DFT results

formula & case & functional & remark & result \\
\hline
amorphous SiO$_{2}$ with 4.1 Si-CH$_{3}$ groups/nm² & surface C atom (bonded to 3 H, and to C of the adsorbate; 0.2 Å above the adsorbate-free surface's top heavy atom) beside reacted 2,2,6,6-tetramethyl-3,5-heptanedione (enol) (turned into C12H23O2 (with CH3 from the slab, on Si)), coverage 0.34 per nm² & r2SCAN ΔSCF on r2SCAN+rVV10 geometries & its lab check passed, but had no case like this; one small patch, and a learned potential made the glass; other products may be lower & core-level C 1s binding energy (from the vacuum level of the adsorbate-free surface, calibrated to one measured line) 289.38 eV \\
clean (010) face of orthorhombic NiSi (Pnma, shortest axis b) & C atom (in C5H5; bonded to H and 2 C, and to Ni of the surface; one of 4 alike) of reacted MgCp2 (split into C5H5Mg (on Ni) and C5H5 (on Ni and Si)), coverage 0.89 per nm² & RPBE ΔSCF on r2SCAN+rVV10 geometries & its lab check passed, but had no case like this; the thin slab distorts; the surface is metastable, as it has a lower form; other products may be lower & core-level C 1s binding energy (from the Fermi level, calibrated to one measured line) 284.39 eV \\
Si(100)-(2×1), with one H on each dimer atom & C atom (in C2H6Al; bonded to 3 H and Al; one of 2 alike) of reacted AlHMe2 (inserted into a surface Si-Si bond), coverage 0.85 per nm² & PBEsol ΔSCF on r2SCAN+rVV10 geometries & its lab check passed, but had no case like this; other products may be lower & core-level C 1s binding energy (from the vacuum level of the adsorbate-free surface, calibrated to one measured line) 288.09 eV \\
bare CoSi$_{2}$(111) slab whose topmost trilayer is Si–Co–Si & C atom (bonded to 3 H and N; one of 4 alike) of intact adsorbed Hf(NEtMe)4, coverage 0.91 per nm² & r2SCAN ΔSCF on r2SCAN+rVV10 geometries & its lab check passed, but had no case like this & core-level C 1s binding energy (from the Fermi level, calibrated to one measured line) 285.39 eV \\
gaseous tetrakis(tert-butoxo)hafnium (Hf(OtBu)4) & C atom (bonded to 3 H and C; one of 12 alike), isolated molecule & HSE06 ΔSCF on r2SCAN+rVV10 geometries & its lab check passed, but lacked some of these elements & core-level C 1s binding energy (from the vacuum level, calibrated to one measured line) 290.05 eV; core-level C 1s binding-energy shift (relative to C bonded to 4 H in gaseous CH4) -0.79 eV \\
hydroxylated ($\bar{1}$11) surface of monoclinic HfO$_{2}$ with 2.3 terminal and 2.3 bridging OH groups per nm² & C atom (in C7H9Ru; bonded to 3 H and C) of the adsorbed product of the step O-H* + Ru(EtCp)2 → O-Ru(EtCp)* + EtCpH, coverage 0.76 per nm² & PBEsol ΔSCF on r2SCAN+rVV10 geometries & its lab check passed, but had no case like this; the product may have lower forms & core-level C 1s binding energy (from the vacuum level of the adsorbate-free surface, calibrated to one measured line) 289.80 eV \\
hydroxylated monoclinic ZrO2(-111), with 4.5 bridging OH per nm² & C atom (bonded to 3 H and O) of intact adsorbed MeOH, coverage 0.75 per nm² & PBEsol ΔSCF on r2SCAN+rVV10 geometries & its lab check passed, but had no case like this; a bond of the surface opens & core-level C 1s binding energy (from the vacuum level of the adsorbate-free surface, calibrated to one measured line) 291.16 eV \\
O(2×2)/Ru(0001) surface with hcp-site O at 1/4 ML coverage & C atom (in C6H5S; bonded to H and 2 C, and to Ru of the surface; C-C 1.41 to 1.44 Å, C-surface Ru 2.36 Å) of reacted PhSH (split into C6H5S (on O and Ru) and H (on Ru)), coverage 0.99 per nm² & PBEsol ΔSCF on r2SCAN+rVV10 geometries & its lab check passed, but had no case like this; other products may be lower & core-level C 1s binding energy (from the Fermi level, calibrated to one measured line) 284.45 eV \\